{"formula": "monoclinic Mo₂W₂Te₅Se₃", "sg": "Pm, #6", "xc": "r²SCAN+SOC", "remark": "doubtful: it includes the strain energy of another functional's geometry", "alloy formation enthalpy from the P-6m2 parent compounds WMoSe₄ and WMoTe₄ [meV/atom]": 19.94}